{"compound": "interstitial H near the interface of SiO2 on Si0.5Ge0.5(001) strained to Si", "system": "8.4 Å into the Si0.5Ge0.5 from interface 1, bonded to 1 Ge + 1 Si at charge +1, bonded to 1 Si at charge -1", "method": "TASK", "remark": "one site in one model; a metastable level in HSE06; the same calculation in HSE06 missed its lab check", "transition level above valence band of Si0.5Ge0.5 (+1/0) [eV]": 0.34}
{"compound": "Si₂Ge≡Si• defect at a HfO₂/SiO₂ dielectric on Si₀.₅Ge₀.₅(001) pseudomorphic to Si", "system": "0.6 Å from interface 1 into the Si₀.₅Ge₀.₅, whose upper (001) face abuts SiO₂", "method": "HISS", "remark": "one site in one model; one charge is only metastable; the same calculation in HSE06 failed its lab check on Si and SiC", "transition level above valence band of Si0.5Ge0.5 (+1/0) [eV]": -0.21}
{"compound": "a Si vacancy near the interface of pseudomorphic Si0.5Ge0.5 on Si(001)", "system": "0.7 Å into the Si from interface 1, at a site bonded to 1 Ge + 3 Si", "method": "HSE06", "remark": "one site in one model; the defect moves or rebonds away from this site; this method missed its lab check", "transition level above valence band of Si0.5Ge0.5 (-1/-2) [eV]": 0.52, "transition level below conduction band of Si0.5Ge0.5 (-1/-2) [eV]": 0.21, "transition level above valence band of Si (-1/-2) [eV]": 1.03, "transition level below conduction band of Si (-1/-2) [eV]": 0.09}